Formula & Space group & Method & Remark & DOS within ~0.4 eV of E$_{F}$ [states/eV per atom] \\
\hline
TaTiCrN$_{3}$ & P3m1 & DFT (PBE) & doubtful & 0.786 \\